DFT results

r2SCAN+rVV10 gives HfO2 (amorphous, initially bare) after HBr adsorption to a surface coverage of 5.0 per square nanometer (1.20 nm² cell) (remark: a rebuilt layer, which a real surface needn't reach; from a provisional projection; one patch of a glass that a learned potential made) a ⟨ICOHP⟩ of intact Hf–O back bonds, before modification, surface Hf sites taking up 1 added Br of -5.26 eV and a final-state average ICOHP of the unbroken back bonds to O of surface Hf atoms having 1 added Br neighbors of -4.63 eV.
r2SCAN+rVV10 gives tetragonal SrTiO3(001), SrO-ended, hydroxylated and restructured, bearing OH bridged between two Sr as well as lattice OH, with 5.0 OH nm⁻² replaced by Br (1.21 nm² cell) (remark: a rebuilt layer, which a real surface needn't reach; from a provisional projection) a ⟨ICOHP⟩ of intact Ti–O back bonds, before modification, surface Ti sites taking up 1 added Br of -4.83 eV and a final-state average ICOHP of the unbroken back bonds to O of surface Ti atoms having 1 added Br neighbors of -5.06 eV.
r2SCAN+rVV10 gives initially bare anatase TiO2(001), after replacing 3.1 O per nm² by 2 Cl each (1.28 nm² cell) (remark: a rebuilt layer, which a real surface needn't reach; from a provisional projection; the starting surface has a lower form) a bond-averaged ICOHP before surface treatment for the retained back bonds to oxygen of a raised surface titanium atom binding 2 added Cl of -4.18 eV and a mean ICOHP per surviving Ti–O back bond on the modified surface (lifted surface Ti bonded to 2 of the added Cl atoms) of -5.43 eV.
r2SCAN+rVV10 gives α-MoO3(010) (initially bare) after replacement of 3.1 O/nm² with 2 Cl per O (1.29 nm² cell) (remark: a rebuilt layer, which a real surface needn't reach; from a provisional projection; the slab may be too thin) a ⟨ICOHP⟩ of intact Mo–O back bonds, before modification, surface Mo sites taking up 1 added Cl of -5.62 eV and a final-state average ICOHP of the unbroken back bonds to O of surface Mo atoms having 1 added Cl neighbors of -6.60 eV.